{"compound": "tetragonal Nb₄SrO₆", "space_group": "P4/mmm", "method": "DFT-HSE06", "computed electronic band gap [eV]": 0.0}
{"compound": "hexagonal TaGaSe₂", "space_group": "P-6m2", "method": "DFT-r2SCAN", "450 nm reflectance [%]": 35, "550 nm reflectance [%]": 37, "633 nm reflectance [%]": 37, "650 nm reflectance [%]": 34}
{"compound": "hexagonal PuRb₂Cl₆", "space_group": "P6₃mc", "method": "r2SCAN+rVV10", "Nv at 300 K [cm⁻³]": 5.6e+20, "energy separation to the next valence band of the same spin [eV]": 0.00, "magnitude of the VBM offset between spin channels [eV]": 0.73}
{"compound": "triclinic Ga₂Au₈Mn", "space_group": "P-1", "method": "DFT-r2SCAN", "plasma frequency [eV]": 5.66, "Fermi velocity vF (rms) [×10⁵ m/s]": 9.12, "ρ0 × λ [×10⁻¹⁶ Ω m²]": 14.8, "minimum plasma frequency [eV]": 5.41, "maximum Drude plasma frequency [eV]": 5.99, "ρ0λ along the best axis [×10⁻¹⁶ Ω m²]": 13.4}
{"compound": "monoclinic RhZrSc₃", "space_group": "C2/m", "method": "DFT-r2SCAN", "shear modulus μ [GPa]": 37.7, "modulus of elasticity [GPa]": 97.8, "Poisson's coefficient ν": 0.30, "crystallographic density Dx [g/cm3]": 5.19, "B [GPa]": 79.7, "universal anisotropic index": 0.27}
{"compound": "In13Sn3", "space_group": "Amm2", "method": "DFT-r2SCAN", "average net Bader charge per In atom [e]": 0.03, "average net Bader charge per Sn atom [e]": -0.15}
{"compound": "monoclinic GaBa₈N₂", "space_group": "C2/m", "method": "r2SCAN+rVV10", "remark": "metallic, and in good metals electrons carry most of the heat", "Pugh ratio (K/G)": 2.32, "vl [km/s]": 1.54, "shear sound velocity [km/s]": 0.81, "average sound velocity [km/s]": 0.90, "ΘD [K]": 72, "minimum lattice thermal conductivity [W m⁻¹ K⁻¹]": 0.13}
{"compound": "triclinic C₈H₉N₃O₂S₂", "space_group": "P-1", "method": "r2SCAN+rVV10", "single-crystal elastic constant C24 [GPa]": 2.9, "single-crystal elastic constant C25 [GPa]": 3.7, "single-crystal elastic constant C26 [GPa]": 5.0, "single-crystal elastic constant C34 [GPa]": 0.4, "single-crystal elastic constant C35 [GPa]": 4.3, "single-crystal elastic constant C36 [GPa]": 2.6}
{"compound": "orthorhombic InRh₂Mg₂", "space_group": "Immm", "method": "DFT-r2SCAN", "real part of the dielectric function at 633 nm": -3.8, "imaginary part of the relative permittivity at 633 nm": 17}
{"compound": "cubic ZnNi₄Zr", "space_group": "F-43m", "method": "DFT-r2SCAN", "average net Bader charge per Zr atom [e]": 1.64, "average net Bader charge per Ni atom [e]": -0.45, "average net Bader charge per Zn atom [e]": 0.14}
{"compound": "orthorhombic Pt₆Pd₅Nb", "space_group": "Immm", "method": "DFT-r2SCAN", "Nb 4d partial density of states at the Fermi level per eV per Nb atom": 0.58, "Pd 4d partial density of states at the Fermi level per eV per Pd atom": 1.06, "Pt 5d partial density of states at the Fermi level per eV per Pt atom": 1.06}
{"compound": "InV2O6", "space_group": "P-1", "method": "r2SCAN+U", "shear modulus μ [GPa]": 68.0, "modulus of elasticity [GPa]": 176, "Poisson's coefficient ν": 0.29, "crystallographic density Dx [g/cm3]": 5.04, "B [GPa]": 137, "universal anisotropic index": 0.47}
{"compound": "tetragonal Ir₃NiZr₂Si₄", "space_group": "P-4m2", "method": "DFT-r2SCAN", "volume-normalised absorption cross-section of a small spherical particle in water over 400–700 nm [μm²/μm³]": 15, "volume-normalised absorption cross-section of a small spherical particle in water over 700–1350 nm [μm²/μm³]": 5.5}
{"compound": "monoclinic Ga₂Zr₆C", "space_group": "P2₁/c", "method": "DFT-r2SCAN", "relative change in magnetic moment per unit volumetric strain, (dM/M)/(dV/V)": 6.57, "B [GPa]": 107}
{"compound": "SmInSnBr6", "space_group": "P312", "method": "r2SCAN+rVV10", "m*_DOS (electrons) [m0]": 6.3, "effective density of states at the conduction band edge at 300 K [cm⁻³]": 4e+20, "splitting between the lowest and second-lowest conduction bands [eV]": 0.00, "mh [m0]": 1.2, "mdh* [m0]": 1.4, "Nv at 300 K [cm⁻³]": 4.1e+19}
{"compound": "Ce4CI2Br3", "space_group": "C2/m", "method": "DFT-HSE06", "computed electronic band gap [eV]": 0.0}
{"compound": "Sc4AuGeC", "space_group": "Cmcm", "method": "DFT-r2SCAN", "Sc–C nearest-neighbor distance [Å]": 2.22, "Sc–Au nearest-neighbor distance [Å]": 2.67, "Sc–Ge nearest-neighbor distance [Å]": 2.76}
{"compound": "monoclinic Sc₄C₇", "space_group": "P2₁/c", "method": "DFT-r2SCAN", "density of states at the Fermi level [per eV per atom]": 0.030}
{"compound": "LaAg", "space_group": "Pnma", "method": "DFT-r2SCAN", "perceptual lightness L*": 79, "a*": 3, "CIELAB b*": 8, "C*": 9}
{"compound": "trigonal RhHgLiF₆", "space_group": "P-31c", "method": "DFT-HSE06", "computed electronic band gap [eV]": 3.6}
{"compound": "monoclinic AgPt₂Ca₂", "space_group": "C2/c", "method": "DFT-r2SCAN", "avg. Im ε_inter for λ from 800 to 2500 nm": 26}
{"compound": "orthorhombic Ni₂LaSr", "space_group": "Amm2", "method": "DFT-r2SCAN", "average volume per atom [Å^3/atom]": 25}
{"compound": "tetragonal Pt₆NbMg", "space_group": "P4/mmm", "method": "DFT-r2SCAN", "volume-normalised absorption cross-section of a small spherical particle in water over 400–700 nm [μm²/μm³]": 7.7, "volume-normalised absorption cross-section of a small spherical particle in water over 700–1350 nm [μm²/μm³]": 2.9}
{"compound": "SrLaZn4", "space_group": "P6/mmm", "method": "DFT-r2SCAN", "number of electrons in occupied 5d states per La atom": 3.3, "occupied La 5d band centre relative to EF [eV]": -1.73, "number of electrons in occupied 4f states per La atom": 0.2, "occupied La 4f band centre relative to EF [eV]": -1.04, "number of electrons in occupied 3d states per Zn atom": 10, "occupied Zn 3d band centre relative to EF [eV]": -7.16}
{"compound": "orthorhombic AuLaSrO₃", "space_group": "Cmcm", "method": "DFT-HSE06", "computed minimum direct band gap [eV]": 3.50, "computed band gap with SOC [eV]": 3.22, "computed SOC-corrected minimum direct gap [eV]": 3.38}
{"compound": "monoclinic UPbRb₂Te₄", "space_group": "P2/m", "method": "r2SCAN+rVV10", "magnetic moment per atom [Bohr magnetons per atom]": 0.0}
{"compound": "monoclinic Sc₂CeCs₃S₆", "space_group": "C2/m", "method": "r2SCAN+rVV10", "computed minimum direct band gap [eV]": 0.29}
{"compound": "trigonal MnMgPbBr₆", "space_group": "P-31c", "method": "r2SCAN+U+rVV10", "average volume per atom [Å^3/atom]": 29}
{"compound": "monoclinic In₂CuPd₈", "space_group": "C2/m", "method": "DFT-r2SCAN", "⟨V_Bader⟩(Pd) [Å3]": 16.2, "⟨V_Bader⟩(Cu) [Å3]": 11.9, "⟨V_Bader⟩(In) [Å3]": 14.6}
{"compound": "orthorhombic Ag₃SbTe₄", "space_group": "Pmn2₁", "method": "r2SCAN+rVV10", "heat of formation [eV per atom]": 0.0}
{"compound": "FeCr2V3(PO4)6", "space_group": "P1", "method": "r2SCAN+U shifted to the HSE06 gap", "computed E_onset − Eg [eV]": 0.09, "direct-transition absorption onset at α = 10 × 10⁴ cm⁻¹ [eV]": 3.82, "direct absorption coefficient at 589 nm [per μm]": 0.00, "η_max of an ideal 0.5 μm thick solar cell (direct transitions only) [%]": 11.9}
{"compound": "triclinic C₁₇H₁₂BrFN₂O₂", "space_group": "P-1", "method": "r2SCAN+rVV10", "average net Bader charge per C atom [e]": 0.27, "average net Bader charge per H atom [e]": 0.12, "average net Bader charge per O atom [e]": -1.24, "average net Bader charge per N atom [e]": -1.32, "average net Bader charge per Br atom [e]": -0.10, "average net Bader charge per F atom [e]": -0.69}